Computed values

| Compound | Space group | Functional | Remark | Result |
|---|---|---|---|---|
| Y3IrI3 | P21/m | r2SCAN+rVV10 | - | stiffness matrix element C11 50.4 GPa; stiffness matrix element C12 21.8 GPa; stiffness matrix element C13 9.5 GPa; stiffness matrix element C22 62.0 GPa; stiffness matrix element C23 13.7 GPa; stiffness matrix element C33 60.4 GPa |
| Ca4AgSnN2 | Amm2, #38 | DFT-r2SCAN | - | stiffness matrix element C44 27.0 GPa; stiffness matrix element C55 23.3 GPa; stiffness matrix element C66 28.7 GPa |
| Ti4GaGeN2 | P-6m2, #187 | DFT-r2SCAN | - | stiffness matrix element C11 301 GPa; stiffness matrix element C12 95.5 GPa; stiffness matrix element C13 122 GPa; stiffness matrix element C33 313 GPa; stiffness matrix element C44 132 GPa |
| C3H5N4NaO6 | P21/c | r2SCAN+rVV10 | - | stiffness matrix element C44 16.3 GPa; stiffness matrix element C55 7.2 GPa; stiffness matrix element C66 7.6 GPa; stiffness matrix element C15 0.8 GPa; stiffness matrix element C25 2.6 GPa; stiffness matrix element C35 2.8 GPa |
| La12Ni6Si | Im-3, #204 | DFT-r2SCAN | - | stiffness matrix element C11 54.9 GPa; stiffness matrix element C12 31.5 GPa; stiffness matrix element C44 6.7 GPa |
| MgPt7Sb2 | I4/mmm, #139 | DFT-r2SCAN | - | stiffness matrix element C11 240 GPa; stiffness matrix element C12 160 GPa; stiffness matrix element C13 149 GPa; stiffness matrix element C33 239 GPa; stiffness matrix element C44 67.8 GPa; stiffness matrix element C66 109 GPa |
| CaYNiS3 | Cmcm, #63 | DFT-r2SCAN | elastically unstable | stiffness matrix element C11 135 GPa; stiffness matrix element C12 40.1 GPa; stiffness matrix element C13 31.3 GPa; stiffness matrix element C22 90.8 GPa; stiffness matrix element C23 37.4 GPa; stiffness matrix element C33 109 GPa |
| Ti2Mn2CoIrSi2 | P-4m2, #115 | DFT-r2SCAN | - | stiffness matrix element C11 438 GPa; stiffness matrix element C12 156 GPa; stiffness matrix element C13 147 GPa; stiffness matrix element C33 456 GPa; stiffness matrix element C44 140 GPa; stiffness matrix element C66 154 GPa |
| Cs2KV3F12 | P-1, #2 | r2SCAN+U | - | stiffness matrix element C24 -3.5 GPa; stiffness matrix element C25 -2.6 GPa; stiffness matrix element C26 11.3 GPa; stiffness matrix element C34 -9.2 GPa; stiffness matrix element C35 12.2 GPa; stiffness matrix element C36 0.3 GPa |
| La3Ni2Pd2Si4 | Immm, #71 | DFT-r2SCAN | - | stiffness matrix element C44 54.4 GPa; stiffness matrix element C55 35.6 GPa; stiffness matrix element C66 42.2 GPa |
| Ag3Ni3PtO8 | C2/m, #12 | r2SCAN+U | - | stiffness matrix element C44 8.9 GPa; stiffness matrix element C55 6.1 GPa; stiffness matrix element C66 54.9 GPa; stiffness matrix element C15 -0.4 GPa; stiffness matrix element C25 -5.7 GPa; stiffness matrix element C35 -12.2 GPa |
| Cu3O2(BO3) | P21/c, #14 | DFT-r2SCAN | - | stiffness matrix element C44 96.1 GPa; stiffness matrix element C55 24.4 GPa; stiffness matrix element C66 27.1 GPa; stiffness matrix element C15 4.8 GPa; stiffness matrix element C25 6.0 GPa; stiffness matrix element C35 29.0 GPa |
| PtAuGa2 | Pmc21, #26 | DFT-r2SCAN | - | stiffness matrix element C44 62.6 GPa; stiffness matrix element C55 66.0 GPa; stiffness matrix element C66 62.3 GPa |
| Ca2PtCu3Ge4 | P-4m2, #115 | DFT-r2SCAN | - | stiffness matrix element C11 130 GPa; stiffness matrix element C12 52.6 GPa; stiffness matrix element C13 82.5 GPa; stiffness matrix element C33 147 GPa; stiffness matrix element C44 28.0 GPa; stiffness matrix element C66 26.2 GPa |
| Mo2Se3S | P-6m2 | r2SCAN+rVV10 | - | stiffness matrix element C11 197 GPa; stiffness matrix element C12 48.9 GPa; stiffness matrix element C13 11.2 GPa; stiffness matrix element C33 48.3 GPa; stiffness matrix element C44 15.5 GPa |
| La2Cu3Si3 | Amm2, #38 | DFT-r2SCAN | - | stiffness matrix element C44 67.8 GPa; stiffness matrix element C55 68.6 GPa; stiffness matrix element C66 59.0 GPa |
| Sr2In2Bi2Sb | C2/m | r2SCAN+rVV10 | - | stiffness matrix element C44 20.6 GPa; stiffness matrix element C55 19.4 GPa; stiffness matrix element C66 4.9 GPa; stiffness matrix element C15 14.8 GPa; stiffness matrix element C25 -5.6 GPa; stiffness matrix element C35 -5.6 GPa |
| Cr3GeC | Cmcm, #63 | DFT-r2SCAN | - | stiffness matrix element C44 101 GPa; stiffness matrix element C55 104 GPa; stiffness matrix element C66 110 GPa |
| Li(XeF2)3(AsF6) | P21 | r2SCAN+rVV10 | - | stiffness matrix element C44 4.7 GPa; stiffness matrix element C55 4.5 GPa; stiffness matrix element C66 6.0 GPa; stiffness matrix element C15 -2.5 GPa; stiffness matrix element C25 -1.1 GPa; stiffness matrix element C35 0.1 GPa |
| TaVSb4 | Cm | DFT-r2SCAN | - | stiffness matrix element C44 99.9 GPa; stiffness matrix element C55 71.9 GPa; stiffness matrix element C66 65.8 GPa; stiffness matrix element C15 6.8 GPa; stiffness matrix element C25 13.5 GPa; stiffness matrix element C35 -11.7 GPa |
| C4H7LiO2 | P21/c, #14 | r2SCAN+rVV10 | - | stiffness matrix element C44 9.7 GPa; stiffness matrix element C55 8.8 GPa; stiffness matrix element C66 6.9 GPa; stiffness matrix element C15 -6.4 GPa; stiffness matrix element C25 -0.8 GPa; stiffness matrix element C35 -1.1 GPa |
| CuHg2BSe4 | I-4, #82 | DFT-r2SCAN | - | stiffness matrix element C16 -0.4 GPa |
| C2HAg2ClN2S2 | P21/c | r2SCAN+rVV10 | - | stiffness matrix element C46 0.9 GPa |
| Sr2AuZnN | P21/m | DFT-r2SCAN | - | stiffness matrix element C46 2.3 GPa |